When V/NiSi(010) (single adatom, clean surface, Pnma setting with b shortest) is calculated with transition-state theory on r2SCAN+rVV10 (remark: this method missed its lab check on barriers; the adatom is metastable, as it's lower once it enters or rearranges the surface; probably depends on the cell's size; functionals disagree on its spin; the thin slab distorts; the surface is metastable, as it has a lower form), the rate per path of hopping in the easiest direction (25 °C) is 9e-11 s⁻¹, the rate per path of hopping in the easiest direction (100 °C) is 3.5e-06 s⁻¹, the rate per path of hopping in the easiest direction (250 °C) is 0.61 s⁻¹ and the rate per path of hopping in the easiest direction (400 °C) is 490 s⁻¹. When a single Os adatom on Au(111) is calculated with transition-state theory on RPBE with r2SCAN+rVV10's prefactor (remark: the same calculation in r2SCAN+rVV10 missed its lab check on barriers; only a scale, as the barrier is under 3 kT), the rate per path of hopping in the easiest direction (100 °C) is 1.2e+11 s⁻¹, the rate per path of hopping in the easiest direction (250 °C) is 2.8e+11 s⁻¹ and the rate per path of hopping in the easiest direction (400 °C) is 4.4e+11 s⁻¹. We ran transition-state theory on rev-vdW-DF2 with r2SCAN+rVV10's prefactor on a single Pt adatom on bare WC(0001), ending in W (remark: the same calculation in r2SCAN+rVV10 missed its lab check on barriers) and found that its rate per path of hopping in the easiest direction (25 °C) is 28 s⁻¹, its rate per path of hopping in the easiest direction (100 °C) is 4400 s⁻¹, its rate per path of hopping in the easiest direction (250 °C) is 1.4e+06 s⁻¹ and its rate per path of hopping in the easiest direction (400 °C) is 3.4e+07 s⁻¹. When a single B adatom on the Rh(100) surface is calculated with transition-state theory on RPBE with r2SCAN+rVV10's prefactor (remark: the same calculation in r2SCAN+rVV10 missed its lab check on barriers; the saddle lies beneath the surface), the rate per path of hopping in the easiest direction (25 °C) is 3.3e-07 s⁻¹, the rate per path of hopping in the easiest direction (100 °C) is 0.0030 s⁻¹, the rate per path of hopping in the easiest direction (250 °C) is 100 s⁻¹ and the rate per path of hopping in the easiest direction (400 °C) is 33000 s⁻¹. When a single Ag adatom on monolayer WS2 under 3% of biaxial tension is calculated with transition-state theory on PBEsol with r2SCAN+rVV10's prefactor (remark: the same calculation in r2SCAN+rVV10 missed its lab check on barriers; only a scale, as the barrier is under 3 kT), the rate per path of hopping in the easiest direction (25 °C) is 5.2e+10 s⁻¹, the rate per path of hopping in the easiest direction (100 °C) is 9.1e+10 s⁻¹, the rate per path of hopping in the easiest direction (250 °C) is 1.7e+11 s⁻¹ and the rate per path of hopping in the easiest direction (400 °C) is 2.5e+11 s⁻¹. When an individual germanium atom on a bare (0001)-oriented alpha-Al$_2$O$_3$ substrate is calculated with transition-state theory on rev-vdW-DF2 with r2SCAN+rVV10's prefactor (remark: the same calculation in r2SCAN+rVV10 missed its lab check on barriers), the rate per path of hopping in the easiest direction (25 °C) is 1.7e+06 s⁻¹, the rate per path of hopping in the easiest direction (100 °C) is 2.8e+07 s⁻¹, the rate per path of hopping in the easiest direction (250 °C) is 7e+08 s⁻¹ and the rate per path of hopping in the easiest direction (400 °C) is 4.2e+09 s⁻¹. When one Cu adatom on strained Pt(111) (ε$_{xx}$ = ε$_{yy}$ = +1.5%) is calculated with transition-state theory on RPBE with PBEsol's prefactor (remark: not checked against measurements), the rate per path of hopping in the easiest direction (25 °C) is 3.2e+09 s⁻¹, the rate per path of hopping in the easiest direction (100 °C) is 1.2e+10 s⁻¹ and the rate per path of hopping in the easiest direction (250 °C) is 5.7e+10 s⁻¹. We ran transition-state theory on PBEsol on a single Ga adatom on the Ru(10$\bar{1}$0) surface (remark: the same calculation in r2SCAN+rVV10 missed its lab check on barriers) and found that its rate per path of hopping in the easiest direction (25 °C) is 7.9e+06 s⁻¹, its rate per path of hopping in the easiest direction (100 °C) is 1.3e+08 s⁻¹, its rate per path of hopping in the easiest direction (250 °C) is 3.1e+09 s⁻¹ and its rate per path of hopping in the easiest direction (400 °C) is 1.8e+10 s⁻¹.